Within r2SCAN+rVV10, a film of trigonal PtSe₂(0001) on monoclinic Pt₃Si(111̄) is found to have an interfacial work of separation of 1.21 J m-2, a minimum distance across the interface d_min of 2.41 Å and a work function of PtSe₂ minus that of Pt₃Si of -0.440 eV. Within r2SCAN meta-GGA, YNi₄Si in Cmmm is found to have a magnetic moment of 0.00 μ_B/atom. Within r2SCAN+rVV10, a film of 3C-Ag(110) on monoclinic Ga₂S₃(010) is found to have a minimum distance across the interface d_min of 2.45 Å. Within r2SCAN+rVV10, a film of SnSe(100) [Pnma] on hexagonal SrIn₂P₂(101̄0) is found to have an interfacial work of separation of 0.433 J m-2, a minimum distance across the interface d_min of 2.83 Å and an interface dipole potential step ΔV of 0.253 eV.